Computed values

- cubic Cr₃Rh₂N [P4₁32, #213]: r²SCAN log moment slope with log volume 1.30, hydrostatic bulk modulus 172 GPa